Computed values

AlGa3Zn4Ca2 (space group C222) was studied in AM05, where its density of states within about 0.4 eV of the Fermi level equals 0.327 states/eV per atom.

In_Mg (site 2 of 3) in Ag2Mg6Ba (space group P4/mmm) (8.33% In doping) was studied in PBEsol, where its density of states within about 0.4 eV of the Fermi level equals 0.486 states/eV per atom.

Within optB86b-vdW, Ni_Al^0 (next to 9 Al and 3 Ni) in Al2CuNi (space group Cm) (36-atom supercell) is found to have a density of states within about 0.4 eV of the Fermi level of 0.554 states/eV per atom.

A neutral La vacancy in LaPt3Al2 (space group P6/mmm) (36-atom cell) was studied in r2SCAN+SOC, where its density of states within about 0.4 eV of the Fermi level equals 0.356 states/eV per atom.

Within HSEsol, Nb substituting for Ta (site 2 of 3) in Li2Ta3N5 (space group C2/m) (5.56% Nb) is found to have a density of states within about 0.4 eV of the Fermi level of 0.090 states/eV per atom.

Sn_As (next to 3 Ga and 1 In) in Ga3InN2As2 (space group Pm) (1-in-8 replacement) was studied in PBEsol, where its density of states within about 0.4 eV of the Fermi level equals 0.141 states/eV per atom.

Al_Rh^0 in Al6RhBa (space group P4/mmm) (32-atom supercell) was studied in r2SCAN, where its density of states within about 0.4 eV of the Fermi level equals 0.305 states/eV per atom.

Al_Sb^0 (site 5 of 6) in AlGa6AsSb6 (space group R3m) (42-atom supercell) was studied in WC, where its density of states within about 0.4 eV of the Fermi level equals 0.174 states/eV per atom.

Ta substituting for Nb in Hf3NbN4 (space group R-3m) (1 in 4) was studied in r2SCAN+SOC, where its density of states within about 0.4 eV of the Fermi level equals 0.312 states/eV per atom.

Vanadium on the Ti site in δ′-dititanium nitride (12.5% V doping) was studied in r2SCAN+D3(BJ)-ATM, where its density of states within about 0.4 eV of the Fermi level equals 0.506 states/eV per atom.

Within r2SCAN, Pt8LaCa3 (space group Cm) is found to have a density of states within about 0.4 eV of the Fermi level of 0.567 states/eV per atom.

A neutral Ti interstitial in TiPt4Se5Te5 (space group P3m1) (45-atom cell) was studied in OFR2, where its density of states within about 0.4 eV of the Fermi level equals 0.428 states/eV per atom, its spin polarisation near the Fermi level equals 18.35 %, its net spin moment of the cell equals 2.96 μB and its largest spin moment on one atom equals 0.854 μB.

ordered InAs0.5Sb0.5 (space group P4/nmm) was studied in HSE06, where its density of states within about 0.4 eV of the Fermi level equals 0.319 states/eV per atom.

The (11-20) face of scandium monotelluride (ScTe) (space group P63/mmc) (8.1 Å thick film) was studied in HISS, where its density of states within about 0.4 eV of the Fermi level equals 0.638 states/eV per atom.

Within HSE06, SnAu2Ba (space group P63/mmc) is found to have a density of states within about 0.4 eV of the Fermi level of 0.385 states/eV per atom.

Within mBEEF, InAu5Pd6 (space group Immm) is found to have a density of states within about 0.4 eV of the Fermi level of 0.475 states/eV per atom.